DFT results

HSE predicts that Si interstitial near the SiO₂/Si₃N₄ interface (2.4 Å into the amorphous Si3N4 from interface 1, bonded to 2 N + 1 O + 1 Si at charge +2, bonded to 2 N + 1 Si at charge -2) (remark: one site in one model; the glass itself may hold the carrier; includes a wider rearrangement of the stack; this method missed its lab check) has a defect level (+2/+1) above E_V of a-Si₃N₄ of 0.83 eV, an E_C − E_t (+2/+1, a-Si₃N₄) of 3.62 eV, a defect level (+2/+1) above E_V of a-SiO₂ of 3.24 eV and an E_C − E_t (+2/+1, a-SiO₂) of 4.23 eV.